First-principles data

ScSbTe3 [#62] by HSE06 => theoretical least direct gap 1.18 eV, theoretical band gap with spin-orbit coupling 0.95 eV
Rb2K2OCl2 [#139] by HSE06 => theoretical least direct gap 2.13 eV
Ba3Mo2O7 [#139] by r2SCAN => theoretical least direct gap 0.33 eV, theoretical band gap with spin-orbit coupling 0.22 eV
Ag4CuBr5 [R3m] by HSE06 => theoretical least direct gap 1.96 eV, theoretical band gap with spin-orbit coupling 1.91 eV
LaSb3O9 [#11] by HSE06 => theoretical least direct gap 3.31 eV
Ag8Hg3Ge4MoO16 [#5] by HSE06 => theoretical least direct gap 1.01 eV
CuCrZrS4 [#74] by HSE06 => theoretical least direct gap 0.88 eV
Zn2As2O7 [#15] by HSE06 => theoretical least direct gap 4.32 eV, theoretical band gap with spin-orbit coupling 4.20 eV
Cu2ZnSnS4 [#31] by HSE06 => theoretical least direct gap 1.22 eV, theoretical band gap with spin-orbit coupling 1.22 eV
Ga4GeSb2Se [#82] by HSE06 => theoretical least direct gap 0.89 eV, theoretical band gap with spin-orbit coupling 0.72 eV
CuNbN2 [R-3m] by HSE06 => theoretical least direct gap 1.46 eV
CuAs2 [#14] by HSE06 => theoretical least direct gap 1.20 eV, theoretical band gap with spin-orbit coupling 1.08 eV
ordered ZnTe0.75Se0.25 [#215] by HSE06+D3 => theoretical least direct gap 2.15 eV, theoretical band gap with spin-orbit coupling 1.87 eV, density 5.74 g/cm³, energy above competing phases 17 meV/atom
KFeMo2O8 [#15] by r2SCAN+U => theoretical least direct gap 2.93 eV
AgCuGa2Te2Se2 [#5] by HSE06 => theoretical least direct gap 1.19 eV, theoretical band gap with spin-orbit coupling 1.03 eV
chalcopyrite AgGaTe2 by HSE06 => theoretical least direct gap 1.18 eV, theoretical band gap with spin-orbit coupling 0.96 eV; vs lab value: band gap 1.32 eV (chalcopyrite, 298 K, direct), band gap 1.31 eV (chalcopyrite, 300 K, direct)
Ba6La2Ga4O15 [#9] by HSE06 => theoretical least direct gap 5.20 eV
Bi2S3 [#166] by HSE06 => theoretical least direct gap 1.28 eV, theoretical band gap with spin-orbit coupling 0.61 eV; vs lab value: Bi2S3 (Pnma): smallest direct gap 1.7 eV (electrodeposited film); Bi2S3 (phase not stated): band gap 1.3 eV (direct, approximate)
ordered Ba0.5Sr0.5ZrO3 [#107] by HSE06 => theoretical least direct gap 4.78 eV
CaSb4Te7 [P-3m1] by HSE06 => theoretical least direct gap 0.61 eV, theoretical band gap with spin-orbit coupling 0.16 eV
thortveitite (Sc2Si2O7) [#12] by HSE06 => theoretical least direct gap 6.63 eV
ZnInON [#29] by HSE06 => theoretical least direct gap 1.35 eV, theoretical band gap with spin-orbit coupling 1.35 eV, density 6.37 g/cm³, energy above competing phases 74 meV/atom
6-MnP4 by HSE06 => theoretical least direct gap 1.71 eV; vs lab value: band gap 0.54 eV (triclinic 6-layer (6L), single crystal, 300 to 420 K, thermal gap, twice the resistivity activation energy, resistivity vs temperature)
Tl2BeCl4 [#11] by HSE06 => theoretical least direct gap 4.61 eV, theoretical band gap with spin-orbit coupling 4.28 eV
Cd2ZnTe2Se [Cc] by HSE06 => theoretical least direct gap 1.61 eV, theoretical band gap with spin-orbit coupling 1.38 eV
Na4CuTeO6 [C2/c] by r2SCAN => theoretical least direct gap 2.20 eV
tetragonal BaCu2S2 by HSE06 => theoretical least direct gap 1.45 eV; vs lab value: BaCu2S2 (α, Pnma): band gap 2.3 eV
CuMg2GaTe4 [#121] by HSE06 => theoretical least direct gap 1.94 eV
CuIn3Sb2Te2 [#115] by HSE06 => theoretical least direct gap 0.54 eV
Ga2Te3 [#9] by HSE06 => theoretical least direct gap 1.51 eV, theoretical band gap with spin-orbit coupling 1.14 eV; vs lab value: Ga2Te3 (F-43m): band gap 1.1 eV (298 K)
β-SrCN2 by HSE06 => theoretical least direct gap 5.42 eV, theoretical band gap with spin-orbit coupling 4.41 eV
Ba2GeTe2Se2 [#11] by HSE06 => theoretical least direct gap 1.57 eV, theoretical band gap with spin-orbit coupling 1.40 eV